[ωB97M-V/SMD//B3LYP-D4] the aqueous cleavage of the Si-O bond of Si(OSiH3)2(OH)-OSiH3 (a cluster model of SiO2) by water (helped by H2SO4), 3 further explicit waters, etchant at 1 mol/L, its parts already together, associative path (remark: this method missed its lab check; the change with temperature is unreliable): Gibbs energy barrier at 80 °C (largest rise from the reactants or any minimum reached first) = 85.5 kJ/mol, log10 of the Eyring rate per bond in s⁻¹ (80 °C, 1 mol/L of preassociated etchant) = 0.2, Gibbs energy barrier at 160 °C (largest rise from the reactants or any minimum reached first) = 102.8 kJ/mol, log10 of the Eyring rate per bond in s⁻¹ (160 °C, 1 mol/L of preassociated etchant) = 0.6
[scalar-relativistic LDA] free pair of neutral iron and rhenium atoms, lowest electronic state found, spin-unrestricted (remark: unlike r2SCAN's): net number of unpaired spins (0.5 Å apart) = 1, net number of unpaired spins (2 Å apart) = 3
[r2SCAN+rVV10] tetragonal (P42/nmc) Hf0.5Zr0.5O2 with Ge on 9.38% of the cation sites, stress-free, one quasi-random Zr15Hf14Ge3O64 cell (remark: the tetragonal cell is distorted, and is tetragonal only on average): mean Born effective charge of Ge = 3.96 e, mean Born effective charge of Hf = 5.28 e, mean Born effective charge of Zr = 5.36 e, mean Born effective charge of O = -2.60 e
[PBEsol + Boltzmann transport] Ni2SrGe in P63/mmc, No. 194 (remark: the same calculation in r2SCAN missed its lab check): phonon-limited resistivity at 295 K (along a) = 7.58 μΩ cm, phonon-limited resistivity at 295 K (along c) = 100 μΩ cm, phonon-limited resistivity at 295 K (averaged over directions) = 11.0 μΩ cm
[rev-vdW-DF2//r2SCAN+rVV10] noncrystalline SiO2 surface with 4.1 OH per 100 Å², etch step (*O)3SiF + H2O(g) + H2O(g) → (*O)2SiF(OH) + *OH + H2O(g) (H2O breaking the Si-O back bond, with a second H2O as the proton's relay), at the Si that starts bonded to F at 1.58, O at 1.60, O at 1.61 and O at 1.63 Å, whose 1.61 Å bond breaks, 1.45 nm² cell (remark: not checked against measurements; one patch of a glass that a learned potential made; one site of one small amorphous model; the reference surface relaxed to a lower form; the surface is metastable, as it has a lower form): co-adsorption energy of both molecules before reaction (negative if bound) = -1.17 eV
[HSE06 at r2SCAN's lattice] monoclinic HfO2 in P21/c, No. 14, hydrogen interstitial next to a silicon-on-hafnium substitution, charge -1, C1 symmetry, local vibrational mode: the highest of 6, mainly a stretch of Si-H: harmonic wavenumber = 2735 cm-1
[HSE06 ΔSCF on r2SCAN geometries] amorphous In-Ga-Zn oxide (In:Ga:Zn = 1:2:1), O atom (neighbours Ga at 1.82 Å (which has 4 O), Ga at 1.89 Å (5 O), In at 2.09 Å (5 O); 2.66 Å from the defect) at an O vacancy (charge 0; the missing O was bonded to 1 In, 2 Ga and 1 Zn; nearest metals Ga at 1.6 Å, In at 1.7 Å, Ga at 2.5 Å, Zn at 2.6 Å and In at 3.8 Å) (remark: not checked against measurements; a learned potential made the glass): core-level O 1s binding-energy shift (relative to its element's mean in the defect-free film) = 0.23 eV
[r2SCAN + Landauer transport] O at the Σ7(321)[-111] symmetric tilt GB in bcc Mo, interstitial, 5.38 solute atoms per nm² (remark: this method missed its lab check on pure metals' clean boundaries; may not be converged): specific resistance added to the clean boundary's = 0.334 fΩ m², specific resistance = 1.10 fΩ m², mean electron reflection probability = 56.7 %, Landauer conductance per area = 0.5152 ×10¹⁵ S/m²
[rev-vdW-DF2] reaction SiCl2OC(CH3)(CHC(CH3)(O))* → SiClOC(CH3)(CHC(CH3)(O))* + Cl* on Ni/Si-terminated NiSi(010) (axes b < a < c): Si-Cl distance in the transition state (breaking bond) = 2.74 Å, magnitude of the transition state's imaginary frequency (rigid slab) = 66 cm-1, net Bader charge on the adsorbate in the transition state = -2.22 e, zero-point correction to the forward barrier = -0.05 eV
[r²SCAN] Au in Fm-3m, No. 225, freestanding 1.75-nm-thick (110)-oriented thin film, 12 atomic layers, 300 K, current along [001] (remark: not checked against measurements): ballistic conductance per width = 16.7 G₀/nm, ballistic conductance per cross-sectional area = 0.740 ×10¹⁵ S/m², ratio to the bulk's ballistic conductance per area = 0.853, ratio to the bulk's conductivity (at the same constant relaxation time) = 0.699
[HSE06 on r2SCAN geometries] amorphous In-Ga-Zn oxide (In:Ga:Zn = 5:1:3), O atom (bonded to 4 In; 2.87 Å from the defect) at an O vacancy holding two H (charge +2; as one H on metal and a hydroxyl; the missing O was bonded to 3 In and 1 Ga; nearest metals Ga at 1.8 Å, In at 2.3 Å, In at 2.3 Å, In at 2.3 Å and In at 3.5 Å) (remark: such values missed their lab check; a learned potential made the glass): quadrupole coupling C_Q of ¹⁷O = 2.38 MHz
[BEEF-vdW on rescaled rev-vdW-DF2 geometries] Si in place of one Rh atom 0.5 Å below the Si-terminated MnP-type RhSi(011) surface, axes b < a < c, Si relaxes off the site (remark: the same calculation in rev-vdW-DF2 missed its lab check on pure metals): substitution energy (Si taken from solid Si, Rh returned to solid Rh) = 2.00 eV
[rev-vdW-DF2//r2SCAN+rVV10] Cl-terminated Ge(111), reaction PH3(g) + Cl* → PH2* + HCl(g) (exchange with a surface group; the two bonds swap partners) at a surface Ge atom, 1.25 nm² cell (remark: not checked against measurements; a higher saddle may lie on the way; the saddle covers only a later part of the step): activation barrier (from the adsorbed state) = 1.30 eV, transition-state energy (relative to the separated reactants) = 1.19 eV, reverse barrier (from the adsorbed products) = 1.25 eV, overall barrier (largest rise from any state to a later one, desorption included) = 1.30 eV
[HSE06 on r2SCAN geometries] amorphous indium gallium zinc oxide with an atomic ratio of In:Ga:Zn = 1:1:2, O atom (neighbours Ga at 1.79 Å (which has 3 O), Zn at 1.96 Å (4 O), Zn at 2.00 Å (4 O); 2.65 Å from the defect) at an O vacancy (charge +1; the missing O was bonded to 2 Ga and 1 Zn; nearest metals Ga at 1.6 Å, Ga at 2.0 Å, Zn at 2.3 Å, Zn at 3.5 Å and Ga at 3.6 Å) (remark: a learned potential made the glass; this form is never the stable one in HSE06): net s spin on the atom (in its PAW sphere) = 0.004 electrons, net p spin on the atom (in its PAW sphere) = 0.063 electrons
[r2SCAN-D4//ωB97X-D3(BJ)] gas-phase dissociative electron attachment e⁻ + AlF3(NHMe2) → AlF3⁻ + HNMe2 (remark: not checked against measurements): thermochemical threshold energy at 0 K = 0.89 eV
[PBE0-D3(BJ)//ωB97X-D3(BJ)] gas-phase dissociation ZrCl2(NEt2) → ZrCl(NEt2) + Cl (remark: not checked against measurements; a ground state's spin is unsure): bond dissociation energy at 0 K = 5.35 eV